Simulation summary

We ran r2SCAN on LaGeTeO<sub>6</sub> in P312, No. 149 and found that its cell volume per atom is 13.7 Å3/atom. We ran r2SCAN+SOC on electrons in the conduction band of calcium fluoride phosphate in P6<sub>3</sub>/m, No. 176 and found that its Seebeck coefficient (1e+18 cm⁻³ doping, 300 K) is -414 uV/K, its Seebeck coefficient (1e+19 cm⁻³ doping, 300 K) is -222 uV/K and its Seebeck coefficient (1e+20 cm⁻³ doping, 300 K) is -74 uV/K. We ran r2SCAN+U on FeTi<sub>4</sub>(PO<sub>4</sub>)<sub>6</sub> in P-1, No. 2 and found that its heat capacity per unit mass at constant volume and 298 K is 0.687 kJ/(kg K). We ran r2SCAN on NaAg(NO2)2 in Fdd2 (remark: signs depend on the cell's orientation) and found that its linear electro-optic coefficient r<sub>23</sub> is 5.73 pm/V, its linear electro-optic coefficient r<sub>13</sub> is 2.81 pm/V, its linear electro-optic coefficient r<sub>42</sub> is 1.97 pm/V, its linear electro-optic coefficient r<sub>33</sub> is -1.09 pm/V and its linear electro-optic coefficient r<sub>51</sub> is 0.25 pm/V. We ran r2SCAN on CuScOS in R-3m and found that its root-mean-square displacement of sulfur along the c axis at 298 K is 0.076 Å and its r.m.s. amplitude of thermal vibration of S transverse to the c-axis at T = 298 K is 0.084 Å. We ran r2SCAN+U on CrTiF5 in C2/m (remark: has imaginary modes; without LO-TO splitting) and found that its highest phonon wavenumber at q = 0 (without LO–TO splitting) is 598 cm-1. We ran r2SCAN+rVV10 on boron thiophosphate in I222, No. 23 (T = 300 K) and found that its median velocity of phonons carrying heat along the best-conducting direction is 6.9 km/s and its median phonon scattering time for heat-carrying modes in the direction of best heat conduction is 4.1 ps. When Ag2AsPSe4 in P1 is calculated with r2SCAN+SOC, the intrinsic S at 900 K is -217 uV/K. We ran PBEsol on HSE06 bands on electrons in the conduction band of beta-germanium nitride and found that its charge-carrier drift mobility μ at a temperature of 300 K is 470 cm²/Vs, its weighted carrier mobility at room temperature is 66 cm²/Vs, its diffusion constant at room temperature is 12 cm²/s, its momentum scattering time (300 K) is 73 fs, its percent of resistivity from LA and TA phonons (rounded to the nearest 5%) is 5 and its conductivity mass (300 K) is 0.28 mₑ. When Lu3IrO7 in P21/m is calculated with r2SCAN, the cell volume per atom is 12.2 Å3/atom. We ran r2SCAN+rVV10 on YMgScSe<sub>4</sub> (yttrium magnesium scandium selenide) in Imma, No. 74 (T = 600 K) and found that its lattice thermal conductivity (κ<sub>l</sub>) along [100] is 2.7 W/(m K), its LTC along the b-axis is 2.8 W/(m K) and its lattice thermal conductivity κ<sub>l</sub> in the c direction is 2.7 W/(m K). When Cd<sub>5</sub>SeS<sub>4</sub> in R3m, No. 160 is calculated with r2SCAN+rVV10, the vibrational Helmholtz energy A<sub>vib</sub> at 50 K is 29 meV/atom, the vibrational Helmholtz energy A<sub>vib</sub> at 100 K is 23 meV/atom, the vibrational Helmholtz energy A<sub>vib</sub> at 200 K is 0.0 meV/atom, the vibrational Helmholtz energy A<sub>vib</sub> at 298 K is -34 meV/atom, the vibrational Helmholtz energy A<sub>vib</sub> at 600 K is -182 meV/atom and the vibrational Helmholtz energy A<sub>vib</sub> at 1000 K is -436 meV/atom.